Simulation summary

At the DFT (r2SCAN) level, RhGaSr3O6 in R-3c shows an O 2p PDOS per atom integrated over occupied states of 5.1 and a mean energy of the filled oxygen 2p states measured from the valence band edge of -3.14 eV.